Simulation summary

## MgCp2 adsorbed on fluorinated anatase TiO2(101), with 5.2 terminal F and 5.2 bridging F per nm², coverage 0.86 per nm², intact
r2SCAN+rVV10 results
remark: partly dissociated, with a bond stretched by over 18%; the gap nearly closes, so it's sensitive to the cell and method
nonlocal dispersion contribution to the adsorption energy: -0.47 eV